amorphous phase of In-Ga-Zn-O with 2:3:1 cation stoichiometry, O atom (bonded to 3 In and 1 Ga; 2.66 Å from the defect) at an O vacancy with one H 4.2 Å away (charge -1; as H on metal; the missing O was bonded to 2 In and 2 Ga; the metals nearest to the vacant site are In at 1.6 Å, Zn at 1.8 Å, Ga at 1.9 Å, Ga at 3.1 Å and Ga at 3.6 Å) | LAK on r2SCAN geometries (remark: such values missed their lab check; a learned potential made the glass; it may ionize in a larger cell; metals trap two of the electrons, and in HSE06 such forms are almost never as stable as charge +1) | ¹⁷O QCC (C_Q): -1.28 MHz
Mo3Si in Pm-3n, randomly placed C atoms on Mo sites, 6.2 per 100 lattice sites, or 8% of the Mo sites | GGA-PBEsol (remark: many defects may have changed form on relaxing) | density: 8.76 g/cm3 | ΔV/V0 vs. the defect-free crystal with equal site count (uncertainty ≥ 0.5 percentage points): -2.0 %
reaction of adsorbed RuCl₄ with adsorbed H to give adsorbed RuCl₃ and adsorbed HCl on Ru(0001) pre-covered with 11.8 H atoms per nm², lateral cell area: 1.02 nm² | rev-vdW-DF2 (remark: this method missed its lab check on clean surfaces' barriers; the barrier may be too high, as the path starts above the reactants' lowest state; the barrier may be too low, as DFT didn't follow the whole path; DFT didn't follow the whole path) | ΔE‡ from the separately adsorbed reactants: 2.25 eV
a-SiO₂ (free OH areal density 1.4 nm⁻²), one impact of a neutral 50 eV Ar atom, impact at θi = 75°, aimed 1.09 Å off O lying 0.7 Å below the top and 0.87 Å off Si lying 1.7 Å below the top, slab held at 0 K, depths counted downward from the highest host atom, negative above it | r2SCAN molecular dynamics (remark: the total energy wasn't well conserved; one trajectory, not a mean; a learned potential made the glass) | instantaneous projectile kinetic energy (t = 0.8 fs): 50.01 eV | instantaneous projectile kinetic energy (t = 5 fs): 50.00 eV | instantaneous projectile kinetic energy (t = 9.2 fs): 50.02 eV | instantaneous projectile kinetic energy (t = 13.4 fs): 50.03 eV | instantaneous projectile kinetic energy (t = 17.6 fs): 50.04 eV | instantaneous projectile kinetic energy (t = 21.7 fs): 50.04 eV
amorphous In-Zn-O with In:Zn = 1:1, O atom (bonded to 2 In and 2 Zn at 2.03 to 2.21 Å), pristine, quenched model 7 | r2SCAN with semicore states (remark: such values missed their lab check; a learned potential made the glass) | ¹⁷O QCC (C_Q): -3.63 MHz
amorphous TiO₂ network, reaction Ti-O + CH3OH → Ti-OCH3 + H-O of one molecule with one Ti-O bond, for one representative 1.96 Å Ti–O bond, attacked Ti coordinated by 6 O, leaving O by 3 Ti, at 99° and 102° to the breaking bond | rev-vdW-DF2 on r2SCAN+rVV10 geometries (remark: the same calculation in r2SCAN+rVV10 missed its lab check on reaction energies; a learned potential made the glass; other bonds change too; the search is unsure in glasses with a metal; the attacked bond doesn't fully break) | net reaction energy E_rxn (reference: molecule in vacuum and empty glass matrix, negative values favorable): 2.59 eV
β-SiC, Al_{Si}-C_{Si} associate, 3C polytype, charge -1, Cs symmetry, atom: the defect's C, with 4 C as neighbours | r²SCAN | largest eigenvalue of the on-site force-constant matrix (all other atoms held fixed): 22.6 eV/Å² | second-largest eigenvalue of the single-atom Hessian (all other atoms frozen): 20.1 eV/Å² | on-site IFC (softest axis, other atoms fixed): 19.8 eV/Å²
wurtzite GaN in P63mc, interstitial Ta, net spin 1 μB at charge +4 and 0 μB at charge +3, in a metastable form at charge +4 | HISS (remark: the same atoms are lower as another defect; an unsure charge correction; from an extrapolated curve; such barriers missed their lab check, and real ones can be far lower) | classical barrier for electron capture at charge state +4 (configuration-coordinate diagram): 1.54 eV